PBE0-D3(BJ)//ωB97X-D3(BJ) run on the gas-phase ion-pair formation e⁻ + AlMe3(AsH3) → AlMe3⁻ + AsH3⁺ + e⁻ (remark: not checked against measurements) finished: 0 K thermochemical limit for the reaction = 10.08 eV
ωB97M-V//ωB97X-D3(BJ) run on Cl-loss channel forming Ag(N2)⁻ in DEA to gaseous AgCl(N2) (remark: not checked against measurements) finished: 0 K thermochemical limit for the reaction = 2.65 eV
ωB97M-V//ωB97X-D3(BJ) run on gas-phase ion-pair formation e⁻ + GeMe3(StBu) → GeMe2(StBu)⁺ + CH3⁻ + e⁻ (remark: not checked against measurements) finished: 0 K thermochemical limit for the reaction = 9.24 eV
ωB97M-V//ωB97X-D3(BJ) run on O-loss channel forming VO(OH)⁻ in DEA to gaseous VO2(OH) (remark: not checked against measurements; unsure, as CCSD(T) disagrees) finished: 0 K thermochemical limit for the reaction = 4.04 eV
B2GP-PLYP-D3(BJ)//ωB97X-D3(BJ) run on gas-phase dissociative ionization e⁻ + TMDSO → (CH3)2SiHOSiH(CH2)CH3⁺ (rearranged) + H + 2 e⁻, parent molecule: 1,1,3,3-tetramethyldisiloxane (remark: not checked against measurements) finished: 0 K thermochemical limit for the reaction = 9.72 eV
r2SCAN-D4//ωB97X-D3(BJ) run on neutral loss of CO on electron ionization of gaseous RuI2(CO) (products: RuI2⁺ + CO + 2 e⁻) (remark: not checked against measurements; a ground state's spin is unsure) finished: 0 K thermochemical limit for the reaction = 10.47 eV
B2GP-PLYP-D3(BJ)//ωB97X-D3(BJ) run on gas-phase electron-impact dissociative ionization e + Si(SiH3)Cl2 → Si(SiH3)Cl⁺ + Cl + 2e (remark: not checked against measurements) finished: 0 K thermochemical limit for the reaction = 11.62 eV
r2SCAN-D4//ωB97X-D3(BJ) run on gas-phase dissociative ionization e⁻ + SiMe(OSiH3) → SiMe⁺ + SiH3O + 2 e⁻ (remark: not checked against measurements) finished: 0 K thermochemical limit for the reaction = 12.31 eV
ωB97M-V//ωB97X-D3(BJ) run on the gas-phase dissociative electron attachment e⁻ + HfCl2Br → HfCl2⁻ + Br (remark: not checked against measurements) finished: 0 K thermochemical limit for the reaction = 3.02 eV
r2SCAN-D4//ωB97X-D3(BJ) run on the gas-phase ion-pair formation e⁻ + InCl2(OCH2CF3) → InCl2⁻ + OCH2CF3⁺ (rearranged) + e⁻ (remark: not checked against measurements) finished: 0 K thermochemical limit for the reaction = 7.67 eV
r2SCAN-D4//ωB97X-D3(BJ) run on H-loss channel forming NiPr2⁻ in DEA to gaseous HNiPr2, parent molecule: diisopropylamine (remark: not checked against measurements) finished: 0 K thermochemical limit for the reaction = 3.07 eV
r2SCAN-D4//ωB97X-D3(BJ) run on F⁻ + WHF3⁺ ion-pair channel of gas-phase WHF4 under electron impact (remark: not checked against measurements) finished: 0 K thermochemical limit for the reaction = 10.29 eV
PBE0-D3(BJ)//ωB97X-D3(BJ) run on AlF3⁻ formation by DEA to AlF3(py) with loss of pyridine in the gas phase, py: pyridine (remark: not checked against measurements) finished: 0 K thermochemical limit for the reaction = 0.79 eV
PBE0-D3(BJ)//ωB97X-D3(BJ) run on ionizing collision of an electron with a free BaF molecule yielding Ba + F⁺ + 2e (remark: not checked against measurements) finished: 0 K thermochemical limit for the reaction = 23.43 eV
ωB97M-V//ωB97X-D3(BJ) run on F⁻ + WCl2⁺ ion-pair channel of gas-phase WFCl2 under electron impact (remark: not checked against measurements) finished: 0 K thermochemical limit for the reaction = 10.46 eV
ωB97M-V//ωB97X-D3(BJ) run on gas-phase dissociative electron attachment e⁻ + TiMe3 → TiMe2 + CH3⁻ (remark: not checked against measurements) finished: 0 K thermochemical limit for the reaction = 2.67 eV
ωB97M-V//ωB97X-D3(BJ) run on gas-phase dissociative electron attachment e⁻ + F2 → F⁻ + F, parent molecule: fluorine (remark: not checked against measurements) finished: 0 K thermochemical limit for the reaction = -1.79 eV
ωB97M-V//ωB97X-D3(BJ) run on the gas-phase dissociative electron attachment e⁻ + BH2(NCO) → BH2 + NCO⁻ (remark: not checked against measurements) finished: 0 K thermochemical limit for the reaction = 2.46 eV
r2SCAN-D4//ωB97X-D3(BJ) run on dissociative attachment process e + YBr2 → Br⁻ + YBr in the gas phase (remark: not checked against measurements) finished: 0 K thermochemical limit for the reaction = 1.46 eV
ωB97M-V//ωB97X-D3(BJ) run on the gas-phase dissociative ionization e⁻ + Mo(EtCp) → Mo⁺ + EtCp + 2 e⁻ (remark: not checked against measurements) finished: 0 K thermochemical limit for the reaction = 9.17 eV
CCSD(T)//ωB97X-D3(BJ) run on the gas-phase dissociative ionization e⁻ + CH3CHF → CHF + CH3⁺ + 2 e⁻, parent molecule: 1-fluoroethyl radical (remark: not checked against measurements) finished: 0 K thermochemical limit for the reaction = 13.50 eV
ωB97M-V//ωB97X-D3(BJ) run on electron-induced gas-phase heterolytic cleavage of InCl2(NSi2H6) to InCl2⁻ and NSi2H6⁺ with rearrangement of the cation (remark: not checked against measurements) finished: 0 K thermochemical limit for the reaction = 5.65 eV
r2SCAN-D4//ωB97X-D3(BJ) run on gas-phase dissociative ionization e⁻ + SiMe3(NEt2) → SiMe3⁺ + NEt2 + 2 e⁻ (remark: not checked against measurements) finished: 0 K thermochemical limit for the reaction = 9.95 eV
PBE0-D3(BJ)//ωB97X-D3(BJ) run on gas-phase reaction e + AuF2 → AuF + F⁺ + 2e (remark: not checked against measurements; includes a large, rough spin-orbit shift) finished: 0 K thermochemical limit for the reaction = 20.53 eV